Simulation summary

## SrTaNb2O6 in Amm2
SCAN results
remark: doubtful: it includes the strain energy of another functional's geometry
formation energy from the elements: -2.47 eV atom⁻¹

## Sn5S7Se3 in P3m1
r2SCAN+D3(BJ) results
remark: doubtful: it includes the strain energy of another functional's geometry
formation energy from the elements: -0.54 eV atom⁻¹

## Sb4SeTe5 in Cm
PET-OMat-S+D3(BJ) (machine-learned potential) results
formation energy from the elements: -0.10 eV atom⁻¹

## KTlI2 in P-3m1
DFT-PBEsol results
formation energy from the elements: -1.16 eV atom⁻¹

## TlNaF2 in R-3m
SevenNet-0+D3(BJ) (machine-learned potential) results
formation energy from the elements: -2.21 eV atom⁻¹

## Sc2InAlO6 in R3
DFT-PBE results
remark: doubtful: it includes the strain energy of another functional's geometry
formation energy from the elements: -2.83 eV atom⁻¹

## Cu2PbPAs in P4mm
DFT-PBE results
formation energy from the elements: 0.07 eV atom⁻¹

## RuSb4 in P21/c
PET-MAD-S 1.6 (machine-learned potential) results
formation energy from the elements: -0.05 eV atom⁻¹

## Ba4Nb2O9 in P-3m1
SevenNet-l3i5 (machine-learned potential) results
formation energy from the elements: -2.78 eV atom⁻¹

## Sn3SeTe2 in C2/m
DFT-PBEsol results
formation energy from the elements: -0.36 eV atom⁻¹

## Zr2AgCuSi4 in P-4m2
rSCAN results
remark: doubtful: it includes the strain energy of another functional's geometry
formation energy from the elements: -0.42 eV atom⁻¹

## BaCuCrF7 in C2
PBE+U results
formation energy from the elements: -3.06 eV atom⁻¹

## In2Ga3AlSb6 in P3m1
DFT-PBEsol results
remark: doubtful: it includes the strain energy of another functional's geometry
formation energy from the elements: -0.09 eV atom⁻¹

## BiTiO3 in Pm-3m
DFT-PBE results
remark: doubtful: it includes the strain energy of another functional's geometry
formation energy from the elements: -2.01 eV atom⁻¹

## K2Y2S3O in Pm
DFT-PBEsol results
formation energy from the elements: -2.11 eV atom⁻¹

## HgZnTe2 in P63mc
DFT-PBEsol results
formation energy from the elements: -0.25 eV atom⁻¹

## Sn3Sb5 in P4mm
PET-MAD-S 1.6 (machine-learned potential) results
formation energy from the elements: 0.04 eV atom⁻¹

## Al2Ti in Immm
MACE-MPA-0 (machine-learned potential) results
remark: doubtful: it relaxed to a cell whose proportions differ from the given one's by over 8%
formation energy from the elements: -0.24 eV atom⁻¹

## GeSb2Se4 in R-3m
DFT-PBEsol results
formation energy from the elements: -0.07 eV atom⁻¹

## CsTlHBr in P4mm
PET-MAD-S 1.6 (machine-learned potential) results
formation energy from the elements: -0.75 eV atom⁻¹

## zirconium oxysulfide in I-4m2
SevenNet-0 (machine-learned potential) results
formation energy from the elements: -1.93 eV atom⁻¹

## Sr2HfRuO6 in P4/mbm
SevenNet-0 (machine-learned potential) results
formation energy from the elements: -2.61 eV atom⁻¹

## Ni2GeSi in Pmm2
MACE-MPA-0 (machine-learned potential) results
remark: doubtful
formation energy from the elements: -0.31 eV atom⁻¹

## AuCu4 in R-3m
DFT-PBEsol results
formation energy from the elements: 0.07 eV atom⁻¹